Computed values

Mo0.75W0.25Se2 on MoSe2
functional: HSE06 with r2SCAN's spin-orbit shift
computed band gap Eg of MoSe2: 1.79 eV
computed band gap Eg of Mo0.75W0.25Se2: 1.78 eV

MoO3/PdSe2 vdW heterojunction
functional: HSE06 with r2SCAN's spin-orbit shift
remark: unreliable, as it has next to no gap
computed band gap Eg of PdSe2: 2.25 eV
computed band gap Eg of MoO3: 3.04 eV

PdSe2/PtTe2 vdW heterojunction
functional: HSE06 with r2SCAN's spin-orbit shift
computed band gap Eg of PtTe2: 0.646 eV
computed band gap Eg of PdSe2: 2.25 eV

PtSeTe on Mo0.25W0.75S2
functional: HSE06 with r2SCAN's spin-orbit shift
computed band gap Eg of Mo0.25W0.75S2: 2.05 eV
computed band gap Eg of PtSeTe: 1.13 eV

TiNBr/GeS vdW heterojunction
functional: HSE06 with r2SCAN's spin-orbit shift
remark: unreliable, as it has next to no gap
computed band gap Eg of GeS: 2.38 eV
computed band gap Eg of TiNBr: 1.60 eV

PtTeS on Mo0.25W0.75S2
functional: HSE06 with r2SCAN's spin-orbit shift
computed band gap Eg of Mo0.25W0.75S2: 2.05 eV
computed band gap Eg of PtTeS: 1.23 eV

WSSe on WSeS
functional: HSE06 with r2SCAN's spin-orbit shift
computed band gap Eg of WSeS: 1.90 eV
computed band gap Eg of WSSe: 1.90 eV

Bi2Te2Se on WSe2
functional: HSE06 with r2SCAN's spin-orbit shift
computed band gap Eg of WSe2: 1.72 eV

MoxW1−xSe2 (x = 0.5)/WS2 vdW heterojunction
functional: HSE06 with r2SCAN's spin-orbit shift
computed band gap Eg of WS2: 2.04 eV
computed band gap Eg of Mo0.5W0.5Se2: 1.76 eV

WTeS/MoSeTe vdW heterojunction
functional: HSE06 with r2SCAN's spin-orbit shift
computed band gap Eg of MoSeTe: 1.59 eV
computed band gap Eg of WTeS: 1.65 eV

MoTeS/ZrSe2 vdW heterojunction
functional: HSE06 with r2SCAN's spin-orbit shift
computed band gap Eg of ZrSe2: 1.08 eV
computed band gap Eg of MoTeS: 1.49 eV

PtSeS/PdSe2 vdW heterojunction
functional: HSE06 with r2SCAN's spin-orbit shift
computed band gap Eg of PdSe2: 2.25 eV
computed band gap Eg of PtSeS: 2.11 eV

WTeSe/PdSe2 vdW heterojunction
functional: HSE06 with r2SCAN's spin-orbit shift
computed band gap Eg of PdSe2: 2.25 eV
computed band gap Eg of WTeSe: 1.49 eV

MoTe2 on MoSe2
functional: HSE06 with r2SCAN's spin-orbit shift
computed band gap Eg of MoSe2: 1.79 eV
computed band gap Eg of MoTe2: 1.37 eV

PtTe2 on PtSeTe
functional: HSE06 with r2SCAN's spin-orbit shift
computed band gap Eg of PtSeTe: 1.13 eV
computed band gap Eg of PtTe2: 0.646 eV

PdSe2/MoSe2 vdW heterojunction
functional: HSE06 with r2SCAN's spin-orbit shift
computed band gap Eg of MoSe2: 1.79 eV
computed band gap Eg of PdSe2: 2.25 eV

ZnPS3/BiTeCl vdW heterojunction
functional: HSE06 with r2SCAN's spin-orbit shift
computed band gap Eg of BiTeCl: 1.54 eV
computed band gap Eg of ZnPS3: 3.43 eV

TiNBr/CdPSe3 vdW heterojunction
functional: HSE06 with r2SCAN's spin-orbit shift
computed band gap Eg of CdPSe3: 2.37 eV
computed band gap Eg of TiNBr: 1.60 eV

PtSSe on MoTe2
functional: HSE06 with r2SCAN's spin-orbit shift
computed band gap Eg of MoTe2: 1.37 eV
computed band gap Eg of PtSSe: 2.11 eV

MoS2/PtTe2 vdW heterojunction
functional: HSE06 with r2SCAN's spin-orbit shift
computed band gap Eg of PtTe2: 0.646 eV
computed band gap Eg of MoS2: 2.07 eV

WSe2/ZrS2 vdW heterojunction
functional: HSE06 with r2SCAN's spin-orbit shift
computed band gap Eg of ZrS2: 1.98 eV
computed band gap Eg of WSe2: 1.72 eV

SnS/SnSe vdW heterojunction
functional: HSE06 with r2SCAN's spin-orbit shift
computed band gap Eg of SnSe: 1.51 eV
computed band gap Eg of SnS: 2.13 eV